DFT results

[LAK on r2SCAN geometries] rhombohedral InGaZnO₄ (R3m) with W substituting for 11.1% of the In (1.4×10²¹ dopants per cm³), crystal with separate Ga and Zn layers, neutral dopants in a periodic supercell, undoped r2SCAN lattice parameters, C_s site symmetry, without SOC (remark: not checked against measurements; dopant states pin the Fermi level, so the carrier count is an estimate): mean energy of the majority-spin W d level in the conduction band (above the valence band edge) = 2.61 eV, bottom of the majority-spin W d level in the conduction band (above the valence band edge) = 2.35 eV, top of the majority-spin W d level in the conduction band (above the valence band edge) = 2.92 eV, filling of the majority-spin W d level in the conduction band = 91 %, share on W of the majority-spin W d level in the conduction band = 74 %